First-principles data

Q: What does r2SCAN give for the 90 O atoms in amorphous Ga-Zn mixed oxide with a molar Ga-to-Zn ratio of 1:1 (pristine structure from quench run 3) (remark: not checked against measurements; a learned potential made the glass)?
A: The σ of the initial-state O 1s CLS over atoms is 0.45 eV, the minimum minus mean O 1s binding energy in the initial-state approximation is -0.95 eV and the highest O 1s binding energy shift from the atoms' average in the initial-state approximation is 1.06 eV.